Simulation summary

compound	space group	system	functional	volume [Å³ per atom]
MgLaPd2	R-3m	-	DFT (r2SCAN)	21.8
Sr3Al2As3P	C2	-2.4% uniaxial strain along [100]	hybrid DFT (HSE06)	26.1
Y4AuZn	P4/mmm	-	DFT (PBEsol)	25.5
Ba2Cd2Au4LiZn	C222	-	DFT (r2SCAN)	24.6